Calculated properties

Within r2SCAN+rVV10, FeMo2O8(O2) (P-1) is found to have an energy above hull (E_hull) of 154 meV atom⁻¹, an E_coh per atom of 4.98 eV atom⁻¹ and a D_calc of 3.89 g cm⁻³.
Within HSE06 with spin–orbit coupling, hexagonal GeSb2Te4 (R-3m) is found to have a Seebeck coefficient S of the undoped material at 900 K of 41 μV/K.
Within r2SCAN, calcite-type aluminum orthoborate (R-3c, no. 167) is found to have an effective mass of the electron polaron of 1.8 m_0.
CaLaB (Cmcm) was studied in r2SCAN, where its cell volume per atom equals 28 Å³ per atom.
niobium bismuth titanium oxide glass (Bi/(Nb+Bi+Ti) = 0.33, Ti/(Nb+Bi+Ti) = 0.1) was studied in r2SCAN (remark: a learned potential made the glass), where its dielectric constant κ (static) equals 28.765.
Within r2SCAN with spin–orbit coupling, cubic Sr3Mn4Ge4 (I-43m, no. 217) is found to have an orbital magnetic moment of manganese with spins along the b axis of 0.009 μ_B, an orbital magnetic moment of germanium with spins along the b axis of 0.002 μ_B, a Mn orbital moment for magnetization along the a axis of 0.012 μ_B and a Ge orbital moment for magnetization along the a axis of 0.002 μ_B.
monoclinic HgOsCl6 (C2/c, no. 15) was studied in r2SCAN+rVV10, where its Os quadrupolar coupling magnitude equals 357 MHz and its highest nuclear quadrupole resonance frequency of osmium equals 182 MHz.
The 193Ir Mössbauer parameters of hexagonal Y3IrAu2In3 (P-62m, no. 189) was studied in r2SCAN, where its quadrupolar splitting for Ir equals 2.51 mm/s, its EFG V_zz (Ir) equals 16.3 ×10²¹ V/m² and its EFG asymmetry parameter η at the Ir site equals 0.00.
LaAgAu2Al2 (P-3m1) was studied in r2SCAN, where its EFG V_zz (Au) equals 6.77 ×10²¹ V/m², its EFG asymmetry parameter η at the Au site equals 0.00, its Au quadrupolar coupling magnitude equals 89.6 MHz and its highest nuclear quadrupole resonance frequency of gold equals 44.8 MHz.
monoclinic Li3NdBi2S6 (C2/m, no. 12) was studied in r2SCAN (remark: 4f levels left out), where its calculated energy gap including spin-orbit interaction equals 1.75 eV and its calculated lowest direct energy gap with spin–orbit effects equals 2.04 eV.
Within r2SCAN with spin–orbit coupling, hole transport in orthorhombic SrP8N14 (Cmcm, no. 63) is found to have a 300 K Seebeck coefficient when doped to 1e+18 carriers per cubic centimeter of 621 μV/K, a 300 K Seebeck coefficient when doped to 1e+19 carriers per cubic centimeter of 423 μV/K, a 300 K Seebeck coefficient when doped to 1e+20 carriers per cubic centimeter of 233 μV/K and a 300 K Seebeck coefficient when doped to 1e+21 carriers per cubic centimeter of 73 μV/K.
Within r2SCAN+rVV10, the hexagonal RhTe(10-11)/monoclinic As2Se3(010) interface (remark: this method failed a lab check: work of separation) is found to have a work of separation W_sep of 0.58 J/m2.
Within r2SCAN, NaPb2IrO6 (R3) is found to have an Ir spin moment magnitude (with SOC) of 0.37 μ_B.
Within r2SCAN+rVV10 with HSE06 band edges, Cmcm Fe3Al2Si4(001) on C2/m BiSe2(10-1) (remark: this method failed a lab check: a barrier's change between two metals on one substrate) is found to have an E_c − E_F at the interface of 0.68 eV and an E_F − E_v at the interface of 0.02 eV.
orthorhombic Ba2CaPd3O6 (Fmmm, no. 69) (at a temperature of 300 K) was studied in r2SCAN, where its lattice component of thermal conductivity (κ_l) equals 1.5 W m-1 K-1, its κ_lat without phonon-isotope scattering equals 1.5 W m-1 K-1, its κ_ph with boundary scattering for 100 nm grains equals 1.4 W m-1 K-1, its phononic thermal diffusivity equals 0.68 mm²/s and its heat-capacity-weighted relative anharmonic linewidth (% of phonon frequency) equals 3.8.
Within r2SCAN, Pd6B (Fddd) is found to have a width of the energy range where the principal components of Re ε differ in sign of 0.00 eV.
Within r2SCAN+U, CeMoF6 (P312) is found to have a 2p orbital population per F atom (occupied states) of 5.5 and a VBM-referenced center of mass of the occupied F 2p partial DOS of -5.57 eV.
Within r2SCAN with HSE06 band edges, a Cl dopant on an O site in monoclinic La2AgP2O (C2/m, no. 12) (at the allowed chemical potentials that minimize its formation energy) (remark: further charges may be stable) is found to have an E_form at the VBM (q = +1) of 1.44 eV.
Zr4IrC2 (Cmcm) was studied in r2SCAN, where its EFG V_zz (Ir) equals -35.4 ×10²¹ V/m², its EFG asymmetry parameter η at the Ir site equals 0.68, its Ir quadrupolar coupling magnitude equals 698 MHz, its highest nuclear quadrupole resonance frequency of iridium equals 375 MHz and its EFG asymmetry parameter η at the C site equals 0.32.
Within r2SCAN, tetragonal BaNiIrSi2 (I-4m2, no. 119) is found to have an EFG V_zz (Ir) of 3.04 ×10²¹ V/m², an EFG asymmetry parameter η at the Ir site of 0.00, an Ir quadrupolar coupling magnitude of 60.0 MHz and a highest nuclear quadrupole resonance frequency of iridium of 30.0 MHz.
Within r2SCAN, hexagonal MgIrZnSi (P63mc, no. 186) is found to have an Ir quadrupolar coupling magnitude of 81.5 MHz and a highest nuclear quadrupole resonance frequency of iridium of 40.8 MHz.
Within r2SCAN, SrIr (Cmcm) is found to have an Ir quadrupolar coupling magnitude of 84.2 MHz and a highest nuclear quadrupole resonance frequency of iridium of 47.9 MHz.
Within r2SCAN with spin–orbit coupling, Hf5FeRh4 (P4/mmm) is found to have an anisotropy constant K of 0.16 MJ/m³ and a magneto-crystalline anisotropy energy E_MCA of 0.17 meV per magnetic atom.
Within r2SCAN+rVV10 with HSE06 band edges, cubic HoTl(100) deposited on tetragonal Pb2ZrTiO6(110) [perovskite (100)] (remark: this method failed a lab check: a barrier's change between two metals on one substrate; 4f levels left out) is found to have an E_c − E_F at the interface of 0.09 eV.